DFT results

## tetragonal Ni2Pt9Au in P4/mmm, Mössbauer signal from 197Au nuclei
r2SCAN results
quadrupole splitting (Au): 0.25 mm/s
field gradient Vzz (Au): 2.31 ×10²¹ V/m²
field gradient's asymmetry (Au): 0.00

## orthorhombic Ca2LaPt in Cmcm
r2SCAN results
quadrupole coupling size (La): 19.8 MHz
highest NQR line (La): 4.25 MHz
field gradient Vzz (Pt): -31.1 ×10²¹ V/m²
field gradient's asymmetry (Pt): 0.47

## monoclinic La8RuAu2 in C2/m, Mössbauer signal from 197Au nuclei
r2SCAN results
quadrupole splitting (Au): 1.74 mm/s
field gradient Vzz (Au): 16.3 ×10²¹ V/m²
field gradient's asymmetry (Au): 0.15

## monoclinic CoRh2Pt8 in C2/m
r²SCAN+SOC results
orbital moments (spins along [0.26 0 1], Co): 0.054 μB
orbital moments (spins along [0.26 0 1], Rh): 0.024 μB
orbital moments (spins along b, Co): 0.051 μB
orbital moments (spins along b, Rh): 0.030 μB